HfZrO4 [Pc], Sr on Hf's site next to Y on Hf's site, polar orthorhombic phase, Hf and Zr in alternate (001) planes, charge 0, spin 1/2, about C1 symmetry, nucleus: Zr with 7 O at 2.08 to 2.30 Å, 2.11 Å from the atom with the most spin; HSE (remark: a lower, rearranged state exists); ⁹¹Zr quadrupole coupling constant CQ: -32.5 MHz; η_EFG: 0.45; Voronoi spin population of the atom: -0.012 electrons; atomic s spin population ρs (PAW sphere): -0.002 electrons; local p-channel spin population (PAW-sphere projection): -0.001 electrons; d-orbital spin population in the atom's PAW sphere: -0.010 electrons
monoclinic O2Zr, Mg-on-Zr substitution adjacent to an Y-on-Zr substitution, charge 0, spin 1/2, about C1 symmetry, nucleus: Zr with 7 O at 2.11 to 2.28 Å, 3.12 Å from the atom with the most spin; r2SCAN on HSE06 geometries; ⁹¹Zr quadrupole coupling constant CQ: -39.1 MHz; Voronoi spin population of the atom: -0.006 electrons